crystal	symmetry	case	method	remark	energy of formation [eV]
monoclinic Cs2TeO2F4	C2/m	neutral vacant Cs site (Va_Cs), 36-atom cell, chemical potentials of the pure elements	HSE06	doubtful: it includes the strain energy of another functional's geometry	6.24
monoclinic Ga4In2P5Sb	Cm	neutral vacant Ga site (Va_Ga) (site 2 of 4), 36-atom cell, chemical potentials of the pure elements	r2SCAN	doubtful: it includes the strain energy of another functional's geometry	4.47
rhombohedral SnCdSeTe	R3m	neutral vacant Te site (Va_Te), 28-atom cell, chemical potentials of the pure elements	r²SCAN+D3(BJ)	doubtful: it includes the strain energy of another functional's geometry	1.64
Ba4Ag3Ga	Pmm2	neutral Ba vacancy (next to 3 Ag and 4 Ga), 32-atom cell, from the pure elements	BLYP	doubtful: it includes the strain energy of another functional's geometry	1.60
rhombohedral Zr3N	R-3c	neutral vacant Zr site (Va_Zr), 32-atom simulation cell, N-rich chemical potentials	HSE06	doubtful: it includes the strain energy of another functional's geometry	2.66
tetragonal Sn4ZrHf2Au4	I-42m	neutral Au interstitial (Au_i), 33-atom cell, chemical potentials of the pure elements	PBEsol	-	0.38
rhombohedral Al7P6As	R3m	neutral antisite As on the Al sublattice (As_Al) (site 4 of 7), 56-atom cell, chemical potentials of the pure elements	PBEsol	-	2.51
tetragonal AlGaRh2Fe2Ti2	P-4m2	neutral antisite Fe on the Ti sublattice (Fe_Ti) (site 1 of 2), 32-atom cell, chemical potentials of the pure elements	PBEsol	-	2.03
monoclinic Al3Ga5As4Sb4	Cm	neutral vacant As site (Va_As) (site 2 of 4), 32-atom cell, chemical potentials of the pure elements	HSE06	doubtful: it includes the strain energy of another functional's geometry	3.59
Mg3RhPd2Ga3	P-62m	neutral Rh-on-Ga antisite, 27-atom cell, from the pure elements	HSE06	doubtful: it includes the strain energy of another functional's geometry	0.73
IrCo6Pt	Pmmm	neutral Pt vacancy, 32-atom cell, from the pure elements	r2SCAN	doubtful: it includes the strain energy of another functional's geometry	1.20
orthorhombic MgCaSb2	Pmmn	neutral H at an interstitial site (H_i), 32-atom cell, chemical potentials of the pure elements	vdW-DF3-opt2	doubtful: it includes the strain energy of another functional's geometry	0.57
tetragonal Pd6NbMg	P4/mmm	neutral vacant Pd site (Va_Pd) (next to 4 Mg and 8 Pd), 32-atom cell, chemical potentials of the pure elements	HSE06	doubtful: it includes the strain energy of another functional's geometry	1.86
MgHfO3	R-3	neutral Hf-on-Mg antisite, 40-atom cell, from the pure elements	PET-OMat-S (machine-learned potential)	-	1.52
monoclinic Ni3Pt4TiSi8	Pm	neutral antisite Ni on the Pt sublattice (Ni_Pt) (site 2 of 4), 32-atom cell, chemical potentials of the pure elements	AM05	doubtful: it includes the strain energy of another functional's geometry	0.53
tetragonal Au2GdSi2	P4/nmm	neutral antisite Si on the Au sublattice (Si_Au) (4-fold site), 30-atom cell, chemical potentials of the pure elements	PET-OMat-S (machine-learned potential)	-	1.17
monoclinic Sn3GeSi2	Cm	neutral antisite Sn on the Ge sublattice (Sn_Ge), 36-atom cell, chemical potentials of the pure elements	r²SCAN+SOC	doubtful: it includes the strain energy of another functional's geometry	0.07
rhombohedral Al8Ca3Ba	R3m	neutral antisite Ba on the Ca sublattice (Ba_Ca) (next to 12 Al, 3 Ba and 1 Ca), 48-atom cell, chemical potentials of the pure elements	optB88-vdW	doubtful: it includes the strain energy of another functional's geometry	0.25
Sr2Zn2Sb2O	P63/mmc	neutral Sr vacancy (6-fold site), 42-atom cell, from the pure elements	r²SCAN+D3(BJ)-ATM	-	4.33
In4Al3P4As3	P1	neutral P-on-Al antisite (next to 4 P), 28-atom cell, from the pure elements	LDA	doubtful: it includes the strain energy of another functional's geometry	2.89
Ba2Au3Si	Pmm2	neutral Au vacancy (next to 2 Si), 24-atom cell, from the pure elements	LDA	doubtful: it includes the strain energy of another functional's geometry	1.72
tetragonal In4CuMg	I4/mcm	neutral vacant In site (Va_In), 24-atom cell, chemical potentials of the pure elements	PBEsol	-	0.69
tetragonal Al2NiIr2MnTi2	P-4m2	neutral antisite Mn on the Ir sublattice (Mn_Ir) (site 2 of 2), 32-atom cell, chemical potentials of the pure elements	LDA	doubtful: it includes the strain energy of another functional's geometry	1.89
monoclinic Sn3HfS5Se3	Pm	neutral vacant S site (Va_S) (site 2 of 5), 36-atom cell, chemical potentials of the pure elements	HSE06+D3(BJ)	doubtful: it includes the strain energy of another functional's geometry	3.40